[r2SCAN+D4] Ag3AsSe3 in R3c: total magnetic moment per atom = 0.00 μB per atom
[DFT-r2SCAN] Cr(SO₄)(OH) in C2/c: E_form = -1.69 eV atom⁻¹
[DFT-PBE] RbNaLi₃Br₅ (rubidium sodium lithium bromide) in P2₁: mass density = 2.76 g/cm³, energy relative to the most stable decomposition products = 30 meV/atom, energy of cohesion = 2.94 eV atom⁻¹
[DFT-HSE06] Ti₂N₂ICl in P2₁/m: computed Eg (direct) = 0.27 eV
[DFT-PBE] CsFeGeO₄ in Cm: average volume per atom = 20.1 A^3/atom
[DFT-r2SCAN] MgZnS₂ (magnesium zinc sulfide) in Pmc2₁: average volume per atom = 21.1 A^3/atom
[DFT-r2SCAN] MnGe (manganese germanide) in P6₃/mmc, no spin: E_form = 0.30 eV atom⁻¹
[DFT-r2SCAN] Ag₇Hg₂Cl₁₁ (silver mercury chloride) in C2/m: mass density = 5.45 g/cm³, energy relative to the most stable decomposition products = 14 meV/atom, energy of cohesion = 2.44 eV atom⁻¹
[HSEsol] CuPt-ordered InGaP₂: total magnetic moment per atom = 0.00 μB per atom
[r2SCAN+U] LiMo₂O₄ (lithium molybdenum oxide) in P2/m: average volume per atom = 12.0 A^3/atom
[r2SCAN+U] CoSi(BO3)2 in R-3: E_form = -2.48 eV atom⁻¹
[DFT-HSE06] B₆S in R3̄m: computed bandgap energy = 2.07 eV
[DFT-PBE] TmScS₃ (thulium scandium sulfide) in Pnma: average volume per atom = 21.0 A^3/atom
[DFT-HSE06] NaLaS₂ (sodium lanthanum sulfide) in Cmmm: average volume per atom = 25.3 A^3/atom
[DFT-r2SCAN] intermetallic ZrMoZn in Imma: E_form = -0.15 eV atom⁻¹
[r2SCAN+rVV10] Rb₄Si₂Se₃S₃ in Cm: total magnetic moment per atom = 0.00 μB per atom
[r2SCAN+rVV10] Rb₄RaPu₃O₁₂ (rubidium radium plutonium oxide) in Cm: E_form = -2.61 eV atom⁻¹
[DFT-r2SCAN] MgZnTi2O6 in R-3: total magnetic moment per atom = 0.00 μB per atom
[r2SCAN with spin-orbit coupling] CsBaTa₂S₆ (cesium barium tantalum sulfide) in C2: ΔE_valley (VBM, r2SCAN) = 5 meV
[DFT-PBEsol] Cs₂TlSb₃ (cesium thallium antimonide) in R3m: average volume per atom = 37.9 A^3/atom
[DFT-HSE06] SrHfN₂ (strontium hafnium nitride) in P4/nmm: total magnetic moment per atom = 0.00 μB per atom
[DFT-r2SCAN] SrAs₂O₆ in P3̄1m: mass density = 4.93 g/cm³, energy relative to the most stable decomposition products = -93 meV/atom, energy of cohesion = 4.66 eV atom⁻¹
[DFT-r2SCAN] intermetallic Sr₃La₂Sn₃ in Cmcm: total magnetic moment per atom = 0.00 μB per atom
[GW (G0W0@HSE06)] Cs₂H₁₇ (cesium hydride) in Pmm2: computed bandgap energy = 5.75 eV
[DFT-r2SCAN] intermetallic ScMnCoRu in F4̄3m: average volume per atom = 14.5 A^3/atom
[r2SCAN+rVV10] CuCrO(AsO₄) in C2/c (remark: the magnetic order is undecided): maximum local moment m_max = 2.41 μ_B, saturation magnetisation μ_0M_s = 0.25 T, energy of the lowest non-ferromagnetic order relative to the ferromagnetic state = -26.7 meV per magnetic atom
[r2SCAN+U] HeFeF3 in Pm-3m: average volume per atom = 11.5 A^3/atom
[r2SCAN+D3] C₂NS₂Cl₃ in P1̄: E_form = -0.03 eV atom⁻¹
[DFT-PBE] Re₃Ga₂B₂ (rhenium gallium boride) in Cmmm, no spin: average volume per atom = 12.0 A^3/atom
[r2SCAN+U] BaMoSi₂O₆ in I4/m: total magnetic moment per atom = 0.00 μB per atom
[r2SCAN+U] Rb₃Cr₄F₁₂ (rubidium chromium fluoride) in R3̄m: E_form = -2.90 eV atom⁻¹
[DFT-HSE06] Tl₅Nb₂S₄Cl₉ in Immm: computed Eg (direct) = 2.42 eV